{"compound": "Ag diffusion along the Σ5(310)[001] symmetric tilt GB in bcc Mo", "method": "RPBE", "remark": "the same calculation in r2SCAN missed its lab check", "solute segregation energy from the preferred site in bulk molybdenum (negative for binding) [eV]": -0.69}